First-principles data

Formula	Symmetry	System	Functional	Remark	Result
monoclinic hafnium dioxide	-	defect pair of Nb replacing Hf and Sc replacing Hf (Nb(Hf)–Sc(Hf)), charge -1, spin 1/2, about C1 symmetry, nucleus: O with 1 Nb at 1.96 Å, 1 Hf at 2.10 Å and 1 Sc at 2.10 Å, 1.96 Å from the atom with the most spin	DD-PBE0 on HSE06 geometries	-	¹⁷O isotropic hyperfine coupling constant 3.96 MHz; electron–nuclear dipolar coupling constant T for ¹⁷O (A∥ = A_iso + 2T) -4.65 MHz; nuclear quadrupole coupling constant of ¹⁷O 1.68 MHz; spin-up minus spin-down electron count in the atom's Voronoi cell 0.028 electrons
alpha-Al2O3	R-3c	C on O's site next to Si on Al's site, charge 0, spin 1/2, about C1 symmetry, nucleus: O with 4 Al at 1.85 to 1.97 Å, 2.74 Å from the atom with the most spin	DFT-HSE06	-	¹⁷O isotropic hyperfine coupling constant -24.4 MHz; electron–nuclear dipolar coupling constant T for ¹⁷O (A∥ = A_iso + 2T) -5.21 MHz; nuclear quadrupole coupling constant of ¹⁷O 2.31 MHz; asymmetry of the EFG tensor 0.44; spin-up minus spin-down electron count in the atom's Voronoi cell 0.036 electrons; spin-up minus spin-down s occupation in the atom's PAW sphere 0.003 electrons
monoclinic zirconium oxide	P2₁/c	defect pair of Ge replacing Zr and Sr replacing Zr (Ge(Zr)–Sr(Zr)), charge -1, spin 1/2, about C1 symmetry, nucleus: O with 3 Zr at 2.06 to 2.14 Å, 2.71 Å from the atom with the most spin	DFT-HSE06	this charge is never the stable one	¹⁷O isotropic hyperfine coupling constant -4.34 MHz; electron–nuclear dipolar coupling constant T for ¹⁷O (A∥ = A_iso + 2T) -3.12 MHz; nuclear quadrupole coupling constant of ¹⁷O -0.60 MHz; asymmetry of the EFG tensor 0.25; spin-up minus spin-down electron count in the atom's Voronoi cell 0.017 electrons; spin-up minus spin-down s occupation in the atom's PAW sphere 0.001 electrons